r2SCAN+rVV10 + transition-state theory with a kT/h prefactor run on normal Si-N bond near the interface of a nitrided SiO2 layer on the polar faces of 4H-SiC, 1.6 Å into the amorphous SiO2 from interface 1, the Si face, (0001), of 4H-SiC against nitrided SiO2, total charge 0, reaction: Si-N + H2 → Si-H + H-N (remark: one path at one site in one model; may include a change elsewhere in the stack; not checked against measurements) finished: decadic logarithm of the forward rate constant in 1/s, corrected for zero-point energy, at 125 °C = -16.1, decadic logarithm of the forward rate constant in 1/s, corrected for zero-point energy, at 400 °C = -4.0, log10(k_rev/s⁻¹) with zero-point energy correction at 125 °C = -1.8, log10(k_rev/s⁻¹) with zero-point energy correction at 400 °C = 4.5
RPBE + transition-state theory with a kT/h prefactor run on SiO2 on (001) silicon (model 2), Si dangling bond (backed by three Si, a model of the Pb1 centre) near the interface, 1.1 Å into the Si from interface 2, total charge 0, reaction: Si• + HF → Si-F + H (remark: one path at one site in one model; the released atom ends up bonded, not free; an end point may not be fully relaxed; not checked against measurements) finished: decadic logarithm of the forward rate constant in 1/s, corrected for zero-point energy, at 125 °C = 1.0, decadic logarithm of the forward rate constant in 1/s, corrected for zero-point energy, at 400 °C = 6.1